crystal; system; theory; remark; energy of the final state relative to the neutral passivated site alone and NH3 in the gas [eV]
near-interface Si dangling-bond defect (two Ge neighbors, one O neighbor) in HfO2/SiO2/strained Si0.75Ge0.25(001) (lattice-matched in plane to Si); 0.4 Å into the Si0.75Ge0.25 from interface 4, the lower (001) face of Si0.75Ge0.25 against SiO2, total charge 0, reaction: Si-H + NH3 → Si-NH2 + H2; r2SCAN+rVV10; "one path at one site in one model; the products have a lower arrangement; not checked against measurements"; -0.43
SiO2 on Si(001); Si dangling bond (backed by three Si, a model of the Pb1 centre) near the interface, 0.6 Å into the Si from interface 2, total charge 0, reaction: Si-H + NH3 → Si-NH2 + H2; HISS; "one path at one site in one model; an end point may not be fully relaxed; not checked against measurements"; 0.35